Computed values

Crystal; System; Functional; Remark; O 1s binding energy (referenced to the vacuum level of the adsorbate-free surface, calibrated to one measured line) [eV]; O 1s BE shift from the substrate signal [eV]
low-cristobalite SiO2 (101) facet terminated by single silanols at 4.9/nm²; "surface O atom (bonded to H and Si, and to Ga of the adsorbate; donating an H bond to O; level with the adsorbate-free surface's top heavy atom) beside intact adsorbed GaF3, coverage 0.61 per nm²"; HSE06 ΔSCF on r2SCAN+rVV10 geometries; its lab check passed, but had no case like this; 540.24; 2.28